Computed values

## m-ZrO₂, As_Zr center, charge 0, spin 1/2, about C1 symmetry, nucleus: O with 1 As at 1.78 Å and 2 Zr at 2.18 to 2.25 Å, 1.78 Å from the atom with the most spin
r2SCAN on HSE06 geometries results
remark: this charge is never the stable one; in a test radical the isotropic part was over 25% off the all-electron value
isotropic ¹⁷O hyperfine constant A_iso: -42.1 MHz
¹⁷O axial hyperfine parameter b with A∥ = a + 2b: -15.2 MHz

## an adlayer of atomic Ir on Si-terminated IrSi(011) (axes b < a < c), 1.57 nm² cell
rev-vdW-DF2 results
remark: not checked against measurements; the surface itself rearranges; lies above a mixture of thinner and denser layers in rev-vdW-DF2
E_f per adsorbate at 2.5 nm⁻² (average, referenced to bulk Ir): 1.08 eV
E_f per adsorbate at 5.1 nm⁻² (average, referenced to bulk Ir): 0.97 eV
E_f per adsorbate at 7.6 nm⁻² (average, referenced to bulk Ir): 0.87 eV

## *CH₂ICHO + *O → *CH₂ICO + *OH on Ru(0001)
RPBE//rev-vdW-DF2 results
remark: only an estimate, as no saddle converged; a reactant or product has no intact minimum
activation barrier from reactants adsorbed at infinite separation: 0.97 eV

## rutile modification of TiO₂, (110) film strained 50% of the way to the lattice of SnO2, space group Ima2
DD-PBE0 on r2SCAN+rVV10 geometries results
remark: not checked against measurements
calculated band gap E_g: 3.18 eV

## S_Al substitutional defect at the coincidence-site interface of NiAl(110) and Ta-terminated WC-structured TaN(0001), 1.51 nm² of interface per solute atom, surface cell ratio 13:20, relative rotation 16.1°, residual TaN strain 1.5% / -0.6%
PBEsol results
remark: the same calculation in r2SCAN missed its lab check; an idealized interface, with no sites tried inside the TaN; the conductor would break within itself first
change in ideal work of separation per segregant atom, Rice-Wang thermodynamic model, segregant on the TaN fracture surface (negative if embrittling): -1.68 eV

## Pt₂Te₃ (space group R3̄m, #166), r2SCAN-relaxed structure
PBEsol + Boltzmann transport with a constant relaxation time results
remark: the same calculation in r2SCAN missed its lab check on Hall coefficients for a constant mean free path; without dispersion, so weakly bound layers or chains may lie too far apart; so anisotropic that a polycrystal's value can lie far from the mean
weak-field ordinary Hall coefficient at 295 K with the magnetic field along the a axis: 3.62 ×10⁻¹⁰ m³/C
low-field ordinary R_H (295 K, H ∥ c): 7.38 ×10⁻¹⁰ m³/C
direction-averaged initial slope dρ_H/dB of the ordinary Hall resistivity at 295 K (negative if electron-like): 4.87 ×10⁻¹⁰ m³/C

## single Ir adatom on free-standing pristine monolayer 1H-WSe₂ under 2% biaxial tensile strain, TS for passing through the sheet
r2SCAN+rVV10 results
out-of-plane distance from the centre plane of the sheet: 0.70 Å
q_Bader(Ir): -0.30 e
Hirshfeld atomic spin moment, Ir: 0.11 μB
total spin magnetic moment: 1 μB
r_min(Ir–W): 2.40 Å
r_min(Ir–Se): 2.42 Å

## zinc-blende SiGe (space group F-43m), interstitial C, an ordered alloy, charge -1, spin 1/2, about Cs symmetry, nucleus: Si with 1 C at 1.78 Å and 3 Ge at 2.37 to 2.49 Å, 3.07 Å from the atom with the most spin
DD-PBE0 on HSE06 geometries results
remark: the isotropic part lacks core polarization
Fermi-contact hyperfine coupling a for silicon-29: -70.5 MHz
²⁹Si anisotropic HFCC A_aniso (A∥ = A_iso + 2A_aniso): -1.10 MHz

## pristine Ir(111), N atom (bonded to 2 H, and to 2 Ir of the surface) of intact adsorbed NH2, surface coverage 0.98 nm⁻²
r2SCAN+rVV10 results
shortest N–H bond: 1.01 Å
longest N-H bond distance: 1.02 Å
interatomic distance of the N-Ir bond (adsorbate to substrate): 2.08 Å
height above the topmost non-hydrogen atom of the adsorbate-free surface: 1.7 Å

## In-Ga-Zn oxide (amorphous, 2:1:3 metal atomic ratio), In atom (neighbours O at 2.10, 2.12, 2.16, 2.26 and 2.31 Å; nearest metal Ga at 3.10 Å; 2.56 Å from the defect) at interstitial H (charge +1; as a hydroxyl; nearest metals Ga at 2.4 Å, In at 2.6 Å, In at 2.7 Å, In at 2.8 Å and In at 3.1 Å)
HSE06 ΔSCF on r2SCAN geometries results
remark: not checked against measurements; a learned potential made the glass; without the cell's charged background, about 0.2 eV higher per unit of positive charge
In 3d chemical shift in binding energy, referenced to the average of all In sites in the defect-free film: 0.61 eV

## aluminum-doped Hf₀.₅Zr₀.₅O₂, monoclinic P21/c polymorph, 6.25% cation-site substitution, 1.56% of O sites vacant as compensation, epitaxial constraint: polar phase (111), biaxial strain -1%, orientation of lowest energy for this phase, 1 SQS, Hf₁₅Zr₁₅Al₂O₆₃
r2SCAN results
remark: not checked against measurements; the monoclinic phase is strongly distorted
energy relative to the polar orthorhombic Pca2_1 film: -11.3 meV per formula unit

## Cu₂O (space group Pn3̄m, #224), Na_Cu center, chemical potentials referenced to the elemental phases
HSE06 results
remark: not checked against measurements
energy of defect formation with the Fermi level at the gap centre: -1.02 eV
ground-state defect charge for E_F − E_V = E_g/2: 0.00 e
energy of formation for net charge 0 with the electron chemical potential at the VBM: -1.02 eV

## amorphous SiO2 with 4.1 OH per nm², Hf atom (in C2H6HfO2; bonded to 2 O, and to 3 O of the surface) of the adsorbed product of the step O-H* + O-Hf(OMe)3* → (O)2Hf(OMe)2* + MeOH (earlier: Hf(OMe)4 monomer binds at O-H and loses OMe as MeOH), coverage 0.69 per nm²
PBEsol ΔSCF on r2SCAN+rVV10 geometries results
remark: its lab check passed, but had no case like this; one small patch, and a learned potential made the glass; the surface is metastable, as it has a lower form; its calibration, in a metal, may not carry over; the product may have lower forms; less sure for a transition metal in a compound
Hf 4f7/2 binding energy (referenced to the vacuum level of the adsorbate-free surface, calibrated to one measured line): 22.13 eV

## reaction (Cp)* → CHCHCHCHCH* on Al-terminated θ-CuAl2(001)
r2SCAN+rVV10//rev-vdW-DF2 results
remark: not checked against measurements
reaction energy relative to isolated adsorbed species, without coadsorbate interactions: -0.14 eV

## amorphous ternary oxide containing indium and gallium in a mole ratio of 1 to 2, O atom (of those within 4 Å) whose 1s level changes most at an O vacancy holding one H (charge +1)
HSE06 ΔSCF on r2SCAN geometries results
remark: not checked against measurements; a learned potential made the glass; without the cell's charged background, about 0.2 eV higher per unit of positive charge; some sites include a lasting rearrangement of the glass
O 1s BE shift vs. the defect-free film's O mean (average of 6 sites): 0.35 eV
O 1s chemical shift with respect to the average O 1s binding energy in the defect-free film, lowest of 6 sites: -0.08 eV
XPS binding-energy shift of O 1s from the oxygen average in the defect-free film (highest value among 6 sites): 0.85 eV

## β-Si₃N₄ (space group P6₃/m, #176), nearest-neighbor P_Si–C_Si pair, spin-1/2 center with charge 0 and roughly C1 symmetry
PBEsol on HSE06 geometries results
total spin population on the C atoms: 0.57 electrons
total spin population on the N atoms: 0.25 electrons
total spin population on the P atoms: 0.01 electrons
total spin population on the Si atoms: 0.17 electrons

## the gas-phase dissociative ionization e⁻ + Os(OH)3 → Os(OH)2 + OH⁺ + 2 e⁻
ωB97M-V//ωB97X-D3(BJ) results
remark: not checked against measurements; includes a large, rough spin-orbit shift; a ground state's spin is unsure
thermochemical reaction threshold ΔE(0 K): 16.38 eV

## hydroxylated monoclinic HfO2(001), with 7.6 bridging OH per nm², C atom (in C3H9Si; bonded to 3 H and Si; one of 3 alike) of reacted SiMe3Cl (split into C3H9Si (on O) and Cl (on Hf)), coverage 0.95 per nm²
HSE06 ΔSCF on r2SCAN+rVV10 geometries results
remark: its lab check passed, but had no case like this; other products may be lower
C 1s binding energy (referenced to the vacuum level of the adsorbate-free surface, calibrated to one measured line): 288.90 eV

## low-density amorphous InGaZnO₄ (5.24 g/cm³), O atom (bonded to 1 In and 2 Zn; to 2 In and 2 Zn without the defect; 2.89 Å from the defect) at interstitial H (charge -1; as a hydroxyl; nearest metals Ga at 2.5 Å, In at 2.6 Å, Zn at 2.8 Å, In at 3.0 Å and In at 3.1 Å)
r2SCAN results
remark: not checked against measurements; a learned potential made the glass; metals trap two of the electrons, and in HSE06 such forms are almost never as stable as charge +1; without the cell's charged background, about 0.2 eV higher per unit of positive charge; with the core hole its sign may differ
initial-state ΔBE(O 1s) vs. the O mean in the defect-free film: -0.73 eV
O 1s BE shift (initial state only, same atom, defective minus pristine): -0.41 eV

## the reaction Al(CH3CH(CH3)O)I2* → AlI2* + CH3CH(CH3)O* on Al-terminated γ-TiAl(110)
optB88-vdW//rev-vdW-DF2 results
remark: the same calculation in rev-vdW-DF2 missed its lab check
activation energy from the adsorbed reactant: 0.80 eV
transition-state energy relative to the gas-phase reactant: -2.08 eV

## Re_3 on clean α-Al₂O₃(0001), without surface reaction
rev-vdW-DF2 results
remark: the same calculation in r2SCAN+rVV10 missed its lab check
energy of the heaped or upright form less the flat-lying form: 0.06 eV

## beta-SiC, Sr_Si center, RTA at 300 K, q = +2, S = 2/2, n_def = 1×10²⁰ cm⁻³, without phonon–carrier scattering
r2SCAN + T-matrix and Boltzmann transport results
remark: this method missed its lab check on dopants that give free carriers; the defect's scattering is probably a little low; leaves out scattering by the defect's spin or reorientation; may not be converged in the phonon mesh
frequency at which the cumulative κ_L reaches 50% of its total: 4.1 THz
phonon mean free path at 50% cumulative thermal conductivity: 270 nm

## In-Ga-Zn oxide (amorphous, 2:1:1 metal atomic ratio), undefected host, quenched structure no. 7
LAK ΔSCF on r2SCAN geometries results
remark: such values missed their lab check; a learned potential made the glass
offset of the average oxygen 1s minus indium 3d binding-energy difference from the crystalline In₂O₃ value: 0.00 eV
Δ(ΔBE) vs. crystalline β-Ga₂O₃ (mean O 1s BE minus mean Ga 2p BE): -0.36 eV
offset of the average oxygen 1s minus zinc 2p binding-energy difference from the crystalline ZnO value: -0.36 eV

## NiGe (space group Pnma, #62), glide by [100] on the (010) slip plane, glide-plane interlayer distance 1.72 Å, b the shortest and c the longest cell axis
RPBE on r2SCAN geometries results
remark: not checked against measurements
unstable stacking energy, atoms relaxed only perpendicular to the fault plane: 1426 mJ/m²